First-principles data

## Sc3InSe3S3 (R3)
MACE-MPA-0 (machine-learned potential) results
ΔEf: -1.44 eV atom⁻¹

## Sr3WSe6 (C2/m)
r²SCAN results
ΔEf: -1.32 eV atom⁻¹

## Cd5HgSSe5 (R3)
PET-MAD-S 1.6 (machine-learned potential) results
ΔEf: -0.69 eV atom⁻¹

## BaCaCu2As2 (P-3m1)
HSE results
remark: doubtful: it includes the strain energy of another functional's geometry
ΔEf: -0.94 eV atom⁻¹

## Pd4InSn2Sb (I4/mmm)
vdW-DF2 results
ΔEf: -0.23 eV atom⁻¹

## LiZnBN2 (I-4m2)
LDA results
ΔEf: -0.92 eV atom⁻¹

## Ni3Pt5Si4 (C2)
HSE results
remark: doubtful: it includes the strain energy of another functional's geometry
ΔEf: -0.69 eV atom⁻¹

## InGeO3 (P-31m)
HSE results
ΔEf: -1.58 eV atom⁻¹

## MoSn3S6Se2 (C2/m)
SCAN+rVV10 results
remark: doubtful: it includes the strain energy of another functional's geometry
ΔEf: -0.42 eV atom⁻¹

## KLiTlP (R3m)
GGA-PBEsol results
ΔEf: -0.36 eV atom⁻¹

## Ag2Sb2MnSe6 (C2), C2 order with 44% unlike pairs
HSE results
remark: doubtful: it includes the strain energy of another functional's geometry
ΔEf: -0.30 eV atom⁻¹

## Ba3Ni (Cmmm)
LDA results
remark: doubtful: it includes the strain energy of another functional's geometry
ΔEf: 0.10 eV atom⁻¹